First-principles data

According to HSE06, Rb₄Be₃P₃Br [P6̄m2] has a calculated VBM–CBM gap of 2.33 eV.

At the r2SCAN+rVV10 level, Ba₅Hf₅Ge₂S₁₉ [P2₁] shows a mean atomic volume of 23.9 Å3/atom.

According to r²SCAN, CaScO₂ [R3̄m] has a current spin polarisation (positive for majority spin) of 0.0 %, a lowest Drude plasma frequency in any crystal direction of 4.54 eV, an intraband plasma frequency maximised over crystal directions of 5.23 eV, a resistivity × mean free path (ρλ) of 12.2 10⁻¹⁶ Ω m², a resistivity × electron MFP, best axis of 11.5 10⁻¹⁶ Ω m² and a worst-axis ρλ product of 14.1 10⁻¹⁶ Ω m².

At the r²SCAN level, CaB2O3F2 [P31m] shows a magnetic moment per atom of 0.00 Bohr magnetons per atom.

According to r2SCAN+rVV10, SiClF₂ [P2₁/c] has a mean atomic volume of 19.1 Å3/atom.

At the r2SCAN+rVV10 level, Sc₂AlSi₂ [P4/mbm] shows a ν_NQR of the highest-frequency ⁴⁵Sc line of 2.05 MHz.

At the HSE06 level, boron nitride [R3̄m] shows a calculated VBM–CBM gap of 5.27 eV. In the lab, BN (phase not stated) shows a band gap of 6.4 eV (300 K, indirect).

According to optB86b-vdW, beta-selenium dioxide has a magnetic moment per atom of 0.00 Bohr magnetons per atom.

At the r²SCAN level, MoO3 [R-3c] shows a ρ of 4.69 g/cm^3 and a decomposition energy (negative if stable) of 108 meV/atom. In experiments on MoO3 (Pnma), the density is 4.7 g/cm³ (298 K).

According to r²SCAN, YPt₃H₃ [P6₃/mmc] has a mean atomic volume of 11.5 Å3/atom.

At the HSE06 level, CaY₂Te₄ [Fd3̄m] shows a calculated smallest valence-to-conduction band separation at the same k-point of 2.32 eV.

According to r²SCAN, Ni₂AlGe [Fm3̄m] has a magnetic moment per atom of 0.00 Bohr magnetons per atom.

At the r2SCAN+D4 level, Ge(SeO₃)₂ [Pa3̄] shows a ρ of 4.63 g/cm^3 and a decomposition energy (negative if stable) of 12 meV/atom. In experiments on it, the density is 4.64 g/cm³ (β, cubic, single crystal, X-ray density from lattice parameters).

According to r2SCAN+rVV10, SrAl2Si2O8 [C2/c] has a static dielectric constant of 7.1.

According to r2SCAN, for the best-conducting or the mean polarisation, CaPb [P4/mmm] has an energy of the first plasmon for the polarisation of highest conductivity or averaged over polarisations of 11.39 eV.

According to r2SCAN+rVV10, calcite-type AlBO3 [R-3c] has a ρ of 3.62 g/cm^3, a decomposition energy (negative if stable) of -21 meV/atom and a cohesive energy of the solid of 6.73 eV atom⁻¹.